formula  space group  case  functional  largest lasting moment of a d shell in the paramagnet [μB]  largest instantaneous moment of a d shell [μB]
hexagonal Mn$_4$AuC$_2$As  P$\bar{6}$m2, hexagonal  Ti substitutional on Mn (site 1 of 2), 1 in 16  PBEsol+DMFT  2.518  2.964